| Compound | Space group | Theory | Result | measured |
|---|---|---|---|---|
| Bi2ZnO6 | P-31m, #162 | r2SCAN+rVV10 | formation energy -1.01 eV/atom | - |
| HgF2 | I41/amd | hybrid DFT (HSE06) | theoretical least direct gap 3.22 eV | - |
| Cs2PbF6 | P63mc, #186 | hybrid DFT (HSE06) | theoretical least direct gap 5.80 eV | - |
| Tl2Pt(CN)4 | P-1, #2 | DFT (r2SCAN) | formation energy 0.16 eV/atom | - |
| LiPtAl2 | Fm-3m | a learned potential | height above the crystal of the lowest other structure that a search finds, as a learned potential, and not DFT, relaxes both 89 meV per atom | - |
| Fe2RhCl6 | Pnnm, #58 | r2SCAN+rVV10 | magnetic moment 0.00 μB/atom | - |
| Ba2MnSiO6 | Pmc21, #26 | r2SCAN+U | magnetic moment 0.00 μB/atom | - |
| TlAuSe | Cmcm, #63 | DFT-PBE | density 8.46 g/cm³; energy above competing phases 17 meV/atom; cohesive energy 2.82 eV/atom | - |
| LiRuBrF5 | P4/n, #85 | r2SCAN+rVV10 | theoretical band gap 1.19 eV | - |
| CsMgP | P63/mmc, #194 | DFT-PBE | magnetic moment 0.00 μB/atom | - |
| Zr2Ir2SnSe | I-42d, #122 | DFT-PBE | formation energy -0.80 eV/atom | - |
| MnV2O5 | P1, #1 | r2SCAN+U | largest atomic moment 3.96 μB; magnetisation 0.98 T; lead of parallel spins over the best other order 15 meV per magnetic atom | - |
| Cs4PbSn3 | Cc | DFT (r2SCAN) | energy above competing phases 10 meV/atom | - |
| pyrophyllite (AlSi2O5(OH)) | P-1, #2 | hybrid DFT (HSE06) | theoretical least direct gap 7.76 eV | - |
| NaCuO2 | Fd-3m, #227 | DFT (r2SCAN) | density 4.96 g/cm³; energy above competing phases 65 meV/atom; cohesive energy 3.76 eV/atom | - |
| BaCeO3 | Pm-3m | DFT (r2SCAN) | density 6.16 g/cm³; energy above competing phases 48 meV/atom; cohesive energy 6.29 eV/atom | BaCeO3 (tetragonal perovskite): density = 6.363 g/cm³ (theoretical density) |